Computed values

Task: estimate the r2SCAN meta-GGA result for a Ga atom (neighbours O at 1.83, 1.84, 1.85 and 1.88 Å; nearest metal Ga at 3.06 Å; 2.33 Å from the defect) at interstitial H (charge +1; as a hydroxyl; nearest metals Ga at 2.3 Å, In at 2.8 Å, In at 2.9 Å, In at 3.2 Å and In at 3.3 Å) in low-density non-crystalline InGaZnO4 (mass density 5.53 g/cm³) (remark: such values missed their lab check; a learned potential made the glass).
Answer: NQCC C_Q for Ga-71 8.9 MHz and asymmetry parameter η of the electric field gradient tensor 0.39